First-principles data

We ran rev-vdW-DF2 on the (010) surface of Bi$_2$Sr$_2$O$_2$Se$_3$ [C2/m] (4.1 Å slab) (remark: doubtful: it includes the strain energy of another functional's geometry) and found that its E$_{surf}$ is 0.5 J m-2.